* Ge₆HfSe₆Y₁₁ [C2]: DFT-HSE06 ρ_calc 5.89 g/cm³, E_hull (compound itself excluded from the hull) 24 meV per atom
* ordered KTa₀.₅Nb₀.₅O₃ [Cm]: DFT-r2SCAN ρ_calc 5.79 g/cm³, E_hull (compound itself excluded from the hull) 1 meV per atom, crystal binding energy relative to isolated atoms 6.16 eV/atom
* Ca₃Cl₂Cu₃LaO₆ [I4mm]: r2SCAN+rVV10 ρ_calc 4.89 g/cm³, E_hull (compound itself excluded from the hull) 62 meV per atom, crystal binding energy relative to isolated atoms 5.19 eV/atom, total DOS at the Fermi energy 0.10 per eV per atom
* Er₂OsPd [Fm3̄m]: DFT-r2SCAN ρ_calc 13.44 g/cm³, E_hull (compound itself excluded from the hull) 31 meV per atom, total DOS at the Fermi energy 0.31 per eV per atom